Calculations on the (100) surface of Cs2OsCl5Br (space group I4mm) (14.6 Å film) with r2SCAN yield a valence band maximum below the vacuum level of 5.4 eV.

Calculations on the (100) surface of BaCaCdAsBi (space group Cmc21) (9.1 Å film) with SG4 yield a valence band maximum below the vacuum level of 3.5 eV.

Calculations on ordered Cd$_{0.4}$Hg$_{0.4}$Zn$_{0.2}$S (1 0 0) (space group I-4m2, no. 119) (6.1 Å slab) with LDA yield a valence band maximum below the vacuum level of 5.7 eV.

Calculations on a (010) film of Fe2 O7 P1 V1 (film thickness ca. 8 Å, Miller–Bravais indices {11-20} in the underlying hexagonal lattice) with r2SCAN yield a valence band maximum below the vacuum level of 5.2 eV.

With PBEsol, we obtain for the (001) surface of CaAg4P2 (space group P42/mnm) (4.1 Å film) a valence band maximum below the vacuum level of 4.6 eV.

With SOGGA, we obtain for Ag2 Be1 Sn1 Te4 (1 0 0) (space group I-42m, no. 121) (6.1 Å slab) a valence band maximum below the vacuum level of 5.1 eV.

With r2SCAN, we obtain for the (11-20) surface of Cd2HgS3 (space group P3m1) (8.3 Å film) a valence band maximum below the vacuum level of 6.1 eV.

Calculations on a sheet of CrPO5 (space group P4/n) (1 layer) with HISS yield a valence band maximum below the vacuum level of 9.9 eV.

With N12, we obtain for ordered Mg$_{0.5}$Hg$_{0.25}$Zn$_{0.25}$Se (1 0 0) (space group I-42m, no. 121) (5.9 Å slab) a valence band maximum below the vacuum level of 5.5 eV.

Calculations on Al2 In3 N3 P2 (0 1 0) (space group Cm, no. 8) (7.2 Å slab) with HSEsol yield a valence band maximum below the vacuum level of 5.7 eV.

With r2SCAN, we obtain for the (010) surface of Sc2InGa2N5 (space group C2/m) (9.0 Å film) a valence band maximum below the vacuum level of 4.4 eV.

Calculations on the (11-20) surface of NaTl2CrCl6 (space group P-3m1) (13.8 Å film) with HSE06 yield a valence band maximum below the vacuum level of 7.8 eV.

Calculations on O6 Ti1 Zr2 (1 0 0) (space group P4$_2$/mnm, no. 136) (7.1 Å slab) with LDA yield a valence band maximum below the vacuum level of 7.8 eV.

Calculations on a sheet of Mg1 Mn2 O8 (space group P-3m1, no. 164) (1-layer slab) with mTASK yield a valence band maximum below the vacuum level of 8.9 eV.

With r2SCAN, we obtain for Br1 Cl2 Li1 Mg1 (0 1 0) (space group P2$_1$/m, no. 11) (9.4 Å slab) a valence band maximum below the vacuum level of 7.3 eV.

Calculations on Ga1 In1 Se3 (0 1 0) (space group Cc, no. 9) (11.9 Å slab) with SOGGA yield a valence band maximum below the vacuum level of 5.7 eV.